{"formula": "khatyrkite (copper dialuminide)", "xc": "RPBE", "remark": "not checked against measurements", "ρ₀λ product along a (constant mean free path approximation) [×10⁻¹⁶ Ω m²]": 8.26, "product of bulk resistivity and electron mean free path for current along c, with constant mean free path [×10⁻¹⁶ Ω m²]": 6.53, "orientation-averaged ρ₀λ figure of merit in the constant-mean-free-path approximation [×10⁻¹⁶ Ω m²]": 7.59}
{"formula": "Lu3Cu3Ga8", "sg": "Immm", "case": "r2SCAN structure, axes a < b < c", "xc": "HSE06", "ρ₀λ product along a (constant mean free path approximation) [×10⁻¹⁶ Ω m²]": 24.8, "product of bulk resistivity and electron mean free path for current along b, with constant mean free path [×10⁻¹⁶ Ω m²]": 23.1, "product of bulk resistivity and electron mean free path for current along c, with constant mean free path [×10⁻¹⁶ Ω m²]": 33.5, "resistivity-mean free path product ρλ in the constant-λ approximation (from the orientationally averaged conductivity) [×10⁻¹⁶ Ω m²]": 26.4}
{"formula": "Lu5Sn3", "sg": "P63/mcm", "case": "r2SCAN structure", "xc": "PBEsol", "ρ₀λ product along a (constant mean free path approximation) [×10⁻¹⁶ Ω m²]": 41.9, "product of bulk resistivity and electron mean free path for current along c, with constant mean free path [×10⁻¹⁶ Ω m²]": 31.3, "resistivity-mean free path product ρλ in the constant-λ approximation (from the orientationally averaged conductivity) [×10⁻¹⁶ Ω m²]": 37.7}
{"formula": "β-MoB", "sg": "Cmcm", "xc": "r²SCAN with spin–orbit coupling", "remark": "not checked against measurements", "ρ₀λ product along a (constant mean free path approximation) [×10⁻¹⁶ Ω m²]": 9.26, "product of bulk resistivity and electron mean free path for current along b, with constant mean free path [×10⁻¹⁶ Ω m²]": 7.88, "product of bulk resistivity and electron mean free path for current along c, with constant mean free path [×10⁻¹⁶ Ω m²]": 5.71, "orientation-averaged ρ₀λ figure of merit in the constant-mean-free-path approximation [×10⁻¹⁶ Ω m²]": 7.32}
{"formula": "Y3AlC3", "sg": "Pmma", "case": "r2SCAN structure, axes b < a < c", "xc": "HSE06", "remark": "without dispersion, so weakly bound layers or chains may lie too far apart", "ρ₀λ product along a (constant mean free path approximation) [×10⁻¹⁶ Ω m²]": 20.3, "product of bulk resistivity and electron mean free path for current along b, with constant mean free path [×10⁻¹⁶ Ω m²]": 20.9, "product of bulk resistivity and electron mean free path for current along c, with constant mean free path [×10⁻¹⁶ Ω m²]": 42.5, "resistivity-mean free path product ρλ in the constant-λ approximation (from the orientationally averaged conductivity) [×10⁻¹⁶ Ω m²]": 24.9}
{"formula": "Ni4HfAs2", "sg": "#136", "case": "cell and coordinates from the r²SCAN meta-GGA", "xc": "PBEsol", "ρ₀λ product along a (constant mean free path approximation) [×10⁻¹⁶ Ω m²]": 14.2, "product of bulk resistivity and electron mean free path for current along c, with constant mean free path [×10⁻¹⁶ Ω m²]": 9.35, "resistivity-mean free path product ρλ in the constant-λ approximation (from the orientationally averaged conductivity) [×10⁻¹⁶ Ω m²]": 12.1}
{"formula": "Co2YB2", "sg": "#139", "case": "cell and coordinates from the r²SCAN meta-GGA", "xc": "HSE06", "ρ₀λ product along a (constant mean free path approximation) [×10⁻¹⁶ Ω m²]": 19.2, "product of bulk resistivity and electron mean free path for current along c, with constant mean free path [×10⁻¹⁶ Ω m²]": 10.7, "resistivity-mean free path product ρλ in the constant-λ approximation (from the orientationally averaged conductivity) [×10⁻¹⁶ Ω m²]": 15.2}
{"formula": "AuScSi", "sg": "#187", "case": "cell and coordinates from the r²SCAN meta-GGA", "xc": "LAK", "ρ₀λ product along a (constant mean free path approximation) [×10⁻¹⁶ Ω m²]": 107, "product of bulk resistivity and electron mean free path for current along c, with constant mean free path [×10⁻¹⁶ Ω m²]": 120, "resistivity-mean free path product ρλ in the constant-λ approximation (from the orientationally averaged conductivity) [×10⁻¹⁶ Ω m²]": 111}
{"formula": "InRuSc2", "sg": "#123", "case": "cell and coordinates from the r²SCAN meta-GGA", "xc": "r2SCAN", "ρ₀λ product along a (constant mean free path approximation) [×10⁻¹⁶ Ω m²]": 23.4, "product of bulk resistivity and electron mean free path for current along c, with constant mean free path [×10⁻¹⁶ Ω m²]": 12.4, "resistivity-mean free path product ρλ in the constant-λ approximation (from the orientationally averaged conductivity) [×10⁻¹⁶ Ω m²]": 18.1}
{"formula": "Y4C5", "sg": "#55", "case": "crystal structure from r2SCAN, cell edges c, a, b in order of increasing length", "xc": "r²SCAN with spin–orbit coupling", "ρ₀λ product along a (constant mean free path approximation) [×10⁻¹⁶ Ω m²]": 26.4, "product of bulk resistivity and electron mean free path for current along b, with constant mean free path [×10⁻¹⁶ Ω m²]": 23.9, "product of bulk resistivity and electron mean free path for current along c, with constant mean free path [×10⁻¹⁶ Ω m²]": 16.3, "resistivity-mean free path product ρλ in the constant-λ approximation (from the orientationally averaged conductivity) [×10⁻¹⁶ Ω m²]": 21.3}
{"formula": "Mo3B2", "sg": "#127", "xc": "r2SCAN", "remark": "not checked against measurements", "ρ₀λ product along a (constant mean free path approximation) [×10⁻¹⁶ Ω m²]": 8.15, "product of bulk resistivity and electron mean free path for current along c, with constant mean free path [×10⁻¹⁶ Ω m²]": 10.5, "orientation-averaged ρ₀λ figure of merit in the constant-mean-free-path approximation [×10⁻¹⁶ Ω m²]": 8.81}
{"formula": "AgSbTe2", "sg": "R-3m", "case": "r2SCAN structure", "xc": "r2SCAN", "remark": "without dispersion, so weakly bound layers or chains may lie too far apart; the lattice has imaginary phonons at 295 K in one or more functionals", "ρ₀λ product along a (constant mean free path approximation) [×10⁻¹⁶ Ω m²]": 46.4, "product of bulk resistivity and electron mean free path for current along c, with constant mean free path [×10⁻¹⁶ Ω m²]": 47.6, "resistivity-mean free path product ρλ in the constant-λ approximation (from the orientationally averaged conductivity) [×10⁻¹⁶ Ω m²]": 46.8}